Simulation summary

formula & symmetry & functional & average volume per atom [Å3/atom] \\
\hline
SrCuMn$_{2}$O$_{5}$ & Pbcn & r2SCAN+U & 11 \\